DFT results

amorphous In-Ga-Zn oxide (In:Ga:Zn = 2:3:1), In atom (neighbours O at 2.10, 2.13, 2.15, 2.20 and 2.33 Å; nearest metal Ga at 3.14 Å; 2.56 Å from the defect) at an O vacancy (charge +1; the missing O was bonded to 2 In and 1 Ga; nearest metals Ga at 1.6 Å, In at 2.5 Å, In at 2.6 Å, Zn at 2.9 Å and Ga at 2.9 Å)
functional: LAK on r2SCAN geometries
remark: not checked against measurements; a learned potential made the glass; the isotropic part lacks core polarization; this form is never the stable one in HSE06
isotropic ¹¹⁵In hyperfine coupling: 499 MHz
principal ¹¹⁵In hyperfine value (smallest in size): 467 MHz
principal ¹¹⁵In hyperfine value (middle in size): 473 MHz
principal ¹¹⁵In hyperfine value (largest in size): 558 MHz